* TiAl3, (100) film, about 10 Å thick, with Co for the outermost Al: PBE workfunction 4.07 eV